* the gas-phase dissociative ionization e⁻ + SF2Cl → SF2 + Cl⁺ + 2 e⁻: B2GP-PLYP-D3(BJ)//ωB97X-D3(BJ) (remark: not checked against measurements) thermodynamic energy threshold E_thr at 0 K 13.94 eV
* Rh [Fm-3m], free-standing 3.08 nm thick (111) film, 14 atomic layers, 300 K, current along [10-1]: PBEsol + non-self-consistent spin-orbit coupling on rescaled r²SCAN geometries (remark: not checked against measurements; functionals differ widely on its moments) ballistic electrical conductance per unit width with a rigid -0.2 eV shift of the Fermi level 75.8 G₀/nm, ballistic electrical conductance per unit width with a rigid -0.1 eV shift of the Fermi level 73.7 G₀/nm, ballistic electrical conductance per unit width with a rigid +0.1 eV shift of the Fermi level 73.0 G₀/nm, ballistic electrical conductance per unit width with a rigid +0.2 eV shift of the Fermi level 72.9 G₀/nm
* β-Si3N4 [P6_3/m, No. 176], H_i–V_N center, charge +1, spin 1/2, on the N site with 3 Si at a mean 1.73 Å, about Cs symmetry, nucleus: N with 3 Si at 1.69 to 1.74 Å, 3.16 Å from the atom with the most spin: r²SCAN on HSE06 geometries (remark: this charge is never the stable one) e²Qq/h (¹⁴N) -2.00 MHz, local spin population from Voronoi analysis 0.081 electrons
* AlMe2Cl on the clean (0001) surface of rhenium, molecular adsorption, coverage 0.95 nm⁻²: r²SCAN+rVV10 (remark: this method missed its lab check; at best metastable, as a reacted form is lower in r2SCAN+rVV10) adsorption energy referenced to half a gas-phase [AlMe2Cl]2 molecule -1.52 eV